First-principles data

Cd4 Hg1 Se5 [I-4] by PET-OMAD-S (machine-learned potential) -> shear modulus (Hill average) 14.85 GPa, Young's modulus (Hill average) 40.62 GPa, elastic constant C11 67.15 GPa, elastic constant C12 40.90 GPa, elastic constant C13 45.66 GPa, elastic constant C33 62.16 GPa
Au6 Nb1 Ta3 [Amm2] by PET-OMAD-S (machine-learned potential) -> shear modulus (Hill average) 58.09 GPa, Young's modulus (Hill average) 157.5 GPa, highest zone-centre vibration of the computed cell 191.4 cm⁻¹, energy of mixing from Nb2Au3 and Ta2Au3 in the I4/mmm structure -1.584 meV/atom, Poisson's ratio (Hill average) 0.356, longitudinal speed of sound in a polycrystal 3.819 km/s